Q: What does r²SCAN+U+rVV10 give for CeNiCl6 (space group P-31m)?
A: The average Bader volume per Ce atom is 17.9 Å^3, the average Bader volume per Ni atom is 10.1 Å^3 and the average Bader volume per Cl atom is 30.7 Å^3.

Task: estimate the r²SCAN+rVV10 result for the strontium cerium hafnium arsenide Sr3Ce2HfAs6 (space group C2/m).
Answer: mean Bader charge on strontium atoms 1.41 e, mean Bader charge on cerium atoms 1.66 e, mean Bader charge on hafnium atoms 1.89 e and mean Bader charge on arsenic atoms -1.57 e

Task: estimate the r²SCAN+rVV10 result for C10H14N8NiO2 (space group C2/m).
Answer: depth of the opposite-spin VBM below the overall VBM 0.10 eV and absolute difference between majority- and minority-spin CBM energies 1.28 eV

Q: What does r²SCAN give for the yttrium nickel iridium germanide YNiIrGe2 (space group P4/nmm)?
A: The ρ × λ (worst axis) is 39.7 ×10⁻¹⁶ Ω m².

Q: What does r²SCAN+rVV10 give for InGeTe (space group R-3m)?
A: The electric field gradient (EFG) V_zz at indium nuclei is -12.6 ×10²¹ V/m², the quadrupole asymmetry parameter for indium is 0.00, the magnitude of e²qQ/h at the In site is 236 MHz, the frequency of the uppermost In NQR line is 39.4 MHz, the electric field gradient (EFG) V_zz at germanium nuclei is -3.64 ×10²¹ V/m² and the quadrupole asymmetry parameter for germanium is 0.00.

Task: estimate the r²SCAN result for Ti2TaAlC2 (space group P63/mmc).
Answer: CIELAB lightness L* 75, CIELAB a* 0.00, b* 0.00 and C* 0.00

Task: estimate the r²SCAN result for Nb2PdAu (space group P4/mmm).
Answer: E_form -0.24 eV atom⁻¹

Task: estimate the r²SCAN+rVV10 result for intermetallic SrPdBi (space group I41md).
Answer: ε_2 at 3 eV excluding the intraband (Drude) term 8.4 and ε_2 at 5 eV excluding the intraband (Drude) term 5.4

Q: What does r²SCAN give for Zr6P2O (space group C2/m)?
A: The 4d-projected local density of states at the Fermi level per eV per zirconium atom is 0.70, the 3p-projected local density of states at the Fermi level per eV per phosphorus atom is 0.057 and the 2p-projected local density of states at the Fermi level per eV per oxygen atom is 0.052.

Q: What does r²SCAN give for intermetallic Ni5CuGa2 (space group Pbam)?
A: The electron occupation of the 3d subshell per nickel atom is 8.9, the band center ε_3d − E_F of occupied Ni states is -1.77 eV, the electron occupation of the 3d subshell per copper atom is 9.7, the band center ε_3d − E_F of occupied Cu states is -3.19 eV, the electron occupation of the 4s subshell per gallium atom is 1.3 and the band center ε_4s − E_F of occupied Ga states is -7.35 eV.

Task: estimate the r²SCAN+rVV10 result for C6H6AgNO3S (space group P21/c).
Answer: pressure derivative of the band gap -77.4 meV/GPa, calculated band-gap deformation potential dE_g/d ln V 1.98 eV, calculated volume deformation potential of the minimum direct band gap 1.95 eV and bulk modulus −V(∂P/∂V) 25.6 GPa

Task: estimate the r²SCAN result for KLi2ScCl6 (space group R3).
Answer: magnitude of e²qQ/h at the Sc site 0.253 MHz and frequency of the uppermost Sc NQR line 0.054 MHz